DFT results

formula	space group	system	theory	net spin on all the C atoms [electrons]	net spin on all the Ru atoms [electrons]	net spin on all the Si atoms [electrons]
4H-silicon carbide	P63mc, No. 186	ruthenium interstitial defect, 4H polytype, charge -1, spin 1/2, about C1 symmetry	r2SCAN on HSE06 geometries	0.50	0.32	0.18